Q: What does the study of adsorption in HSE06+D4 (starting from r2SCAN's structures) give for hexagonal Hf2Al3C4(0001) surface (space group P6_3/mmc)?
A: The adsorption energy of Cl by HSE06+D4 is -2.79 eV, the adsorption energy of NH3 by HSE06+D4 is -1.62 eV and the adsorption energy of Cl less that of NH3 by HSE06+D4 is -1.17 eV.

Task: estimate the G₀W₀@r2SCAN result for Na2AgSb (space group Cmcm).
Answer: calculated band gap by G0W0 1.24 eV

Q: What does r2SCAN+U, Reuss's bound at 300 K give for rhombohedral MnZrO3 (space group R3c)?
A: The Reuss bulk modulus at 300 K by r2SCAN+U is 169.1 GPa.

Task: estimate the HSE06 result for Ag2MgSiSe4 (space group I-42m).
Answer: energy of the cheapest swap of two unlike atoms 0.19 eV

Q: What does r2SCAN+U give for triclinic Cu9Co3B8O24 (space group P1)?
A: The volume is 10.0 Å³/atom.

Task: estimate the r2SCAN result for trigonal ScTi2N3 (space group P-3m1).
Answer: volume 10.0 Å³/atom

Q: What does RPBE give for tetragonal Hf2TiN3(001) surface (space group I4/mmm)?
A: The adsorption energy of H by RPBE is -0.07 eV.

Task: estimate the r2SCAN result for cubic Zr3Cu2Zn (space group Fd-3m).
Answer: bulk modulus 118 GPa

Q: What does r2SCAN+rVV10 give for rhombohedral GaGeSe (space group R-3m)?
A: The calculated band gap is 0.64 eV.

Q: What does HSE06 give for Sc24CrSe24S23 (space group P1)?
A: The calculated band gap is 0.00 eV.

Q: What does r2SCAN give for Mg3TeSe2 (space group Cc)?
A: The calculated band gap is 2.97 eV.

Q: What does r2SCAN+rVV10 give for AlSb2Te2Cl4 (space group P-1)?
A: The formation energy is -1.04 eV/atom.

Q: What does revTPSS give for orthorhombic Sc3Ge4 (space group Cmcm)?
A: The formation energy is -0.83 eV/atom.

Task: estimate the derived from a search for surface states (r2SCAN) result for M'-holmium tantalate (remark: 4f levels left out).
Answer: share of the crystal's semilocal gap that the face keeps 100 %

Task: estimate the r2SCAN result for orthorhombic Sc5Rh2In4 (space group Pbam).
Answer: net magnetic moment 0.00 μB/atom

Task: estimate the r2SCAN result for rhombohedral Ta2Nb5Co6 (space group R-3m).
Answer: largest atomic moment 1.13 μB, magnetisation 0.00 T, size of the spin polarisation at Fermi level 0.00 % and lead of parallel spins over the best other order -6 meV per magnetic atom

Q: What does r2SCAN give for monoclinic Ca2Ti3O8 (space group C2/m)?
A: The depth of the self-trapped electron's level is 1.41 eV, the electron self-trapping energy is 0.53 eV and the depth of the level of an electron self-trapped on Ti is 1.41 eV.

Q: What does DD-r2SCANH give for cubic NaPrTe2 (space group Fd-3m) (remark: 4f levels left out)?
A: The excess of the least direct gap over the band gap by DD-r2SCANH is 0.00 eV.

Q: What does r2SCAN give for tetragonal MnRh4(101) surface (space group I4/m)?
A: The surface energy is 2.46 J/m2.

Q: What does HSE06 give for cubic MgHfF6 (space group Fm-3m)?
A: The calculated band gap is 9.73 eV.

Q: What does the study of adsorption in BEEF-vdW (on RPBE's structures) give for orthorhombic TaNb6Al(100) surface (space group Cmmm) (slab: large)?
A: The spread of the adsorption energy of CO over BEEF-vdW's ensemble is 0.23 eV.

Task: estimate the r2SCAN+rVV10 result for monoclinic Cd2Sn2SbAs3 (space group C2).
Answer: bulk modulus 54 GPa

Q: What does r2SCAN give for MoB (space group Pmma)?
A: The density is 7.81 g/cm³, the energy above competing phases is 473 meV/atom, the cohesive energy is 5.96 eV/atom and the states at Fermi level is 0.70 per eV per atom.
Experiment gives MoB (phase not stated) a density of 8.8 g/cm³ (X-ray).

Q: What does HSEsol give for monoclinic Mg8Sn8Sb15F (space group C2)?
A: The calculated band gap is 0.74 eV.

Task: estimate the r2SCAN result for L21 ErCu2In(110) surface.
Answer: adsorption energy of H by r2SCAN -0.76 eV, adsorption energy of CH3 by r2SCAN 0.10 eV and adsorption energy of H less that of CH3 by r2SCAN -0.87 eV

Task: estimate the r2SCAN+U result for a neutral oxygen monovacancy in ferropseudobrookite (iron dititanate).
Answer: change of the net moment by a vacancy 0.00 μB

Task: estimate the r2SCAN result for tetragonal AgCuZnSiTe4(110) surface (space group I-4).
Answer: adsorption energy of whole H2 in r2SCAN -0.07 eV

Task: estimate the r2SCAN result for the (013) surface of TiNb2C2 (space group Fddd) (remark: on (013), with the saddle 0.37 eV below the gas).
Answer: barrier to splitting gaseous NH3 in r2SCAN 0.00 eV

Task: estimate the r2SCAN result for cubic ScZr3N (space group Pm-3m).
Answer: net magnetic moment 0.00 μB/atom

Q: What does r2SCAN give for hexagonal Ti2Sn(10-10) surface (space group P6_3/mmc)?
A: The surface energy is 1.68 J/m2.

Q: What does HSE06 give for monoclinic Ba5PbMo4O18 (space group C2)?
A: The volume is 15.1 Å³/atom.

Q: What does r2SCAN give for rhombohedral Mg3Pd4Sb (space group R-3m)?
A: The volume is 16.4 Å³/atom.